Q: What does GGA-PBEsol give for Mg3Zn5O8 [Pm]?
A: The hole effective mass (harmonic mean over directions) is 0.799 m₀.